DFT results

formula & system & method & remark & ³³S principal hyperfine coupling constant of smallest magnitude [MHz] & intermediate-magnitude principal value of the ³³S hyperfine tensor [MHz] & largest-magnitude principal value of the ³³S hyperfine tensor [MHz] \\
\hline
low quartz (SiO2) & S–vacancy complex (S_O–Vac_Si), charge +1, spin 1/2, about C1 symmetry, nucleus: S with 2 O at 1.57 to 1.59 Å, part of the defect and with the most spin & HSE & this charge is never the stable one; the isotropic part lacks core polarization & 31.1 & 40.1 & 240 \\